harmonic transition-state theory on r2SCAN+rVV10//rev-vdW-DF2 predicts that the reaction Ta(CH3)2Cl2* → Ta(CH3)2Cl* + Cl* on N-terminated ε-TaN(10-11) (remark: the same calculation in rev-vdW-DF2 missed its lab check on barriers) has a log10 of the forward rate constant in s⁻¹ at 200 °C of 12.6, a log10 of the forward rate constant in s⁻¹ at 300 °C of 12.8, a log10 of the forward rate constant in s⁻¹ at 400 °C of 13.0 and a log10(k_rev/s⁻¹) at 300 °C, per site at unit coverages of 5.2. harmonic transition-state theory on optB88-vdW//rev-vdW-DF2 predicts that the splitting of surface-bound SiH3Br into adsorbed SiH3 and one bromine adatom on the silicon-terminated (111) face of C54-structure TiSi2 precovered with 17.6 extra silicon atoms per square nanometer (1.36 nm² cell) (remark: the same calculation in rev-vdW-DF2 missed its lab check on clean surfaces' barriers; the surface itself rearranges; the layer rearranges into a lower form than its reference; the layer has a lower arrangement that the search missed; counts from the reactant's rearranged layer; the search may have missed a lower arrangement of the layer) has a log10 of the forward rate constant in s⁻¹ at 200 °C of 9.1, a log10 of the forward rate constant in s⁻¹ at 300 °C of 9.5, a log10 of the forward rate constant in s⁻¹ at 400 °C of 9.8 and a log10(k_rev/s⁻¹) at 300 °C, per site at unit coverages of -6.4. harmonic transition-state theory on r2SCAN+rVV10//rev-vdW-DF2 predicts that the reaction Ir(C2H4)2(Cp)* → Ir(C2H4)2* + (Cp)* on Al/Ir-terminated IrAl(110) (remark: the same calculation in rev-vdW-DF2 missed its lab check on barriers; the path may rise further; a lower path, on which other bonds change too, may exist; only an estimate, as no saddle converged) has a log10 of the forward rate constant in s⁻¹ at 200 °C of -2.0, a log10 of the forward rate constant in s⁻¹ at 300 °C of 0.4, a log10 of the forward rate constant in s⁻¹ at 400 °C of 2.1, a log10(k_rev/s⁻¹) at 300 °C, per site at unit coverages of -18.4 and a common logarithm of the reaction probability per molecule striking the surface from the gas at 300 °C of -10.2. harmonic transition-state theory on r2SCAN+rVV10//rev-vdW-DF2 gives CH2C(O)CHCHCHCH* dissociation to CH2C(O)CHCCHCH* + H* at the (111) surface of rhodium (remark: the same calculation in rev-vdW-DF2 missed its lab check on barriers; the slab's lower magnetic state isn't used) a log10 of the forward rate constant in s⁻¹ at 200 °C of 10.2, a log10 of the forward rate constant in s⁻¹ at 300 °C of 10.8, a log10 of the forward rate constant in s⁻¹ at 400 °C of 11.1 and a log10(k_rev/s⁻¹) at 300 °C, per site at unit coverages of 7.9.